crystal  symmetry  method  mean Zr Bader volume [Å3]  mean Ti Bader volume [Å3]  mean Ir Bader volume [Å3]  mean In Bader volume [Å3]
Zr2TiIr2In3  Amm2  r2SCAN  14.0  10.8  24.1  22.6